Computed values

compound & symmetry & theory & work function [eV] \\
\hline
(110)-oriented cubic As8Rh9 surface & #225 & r2SCAN+rVV10 & 4.78 \\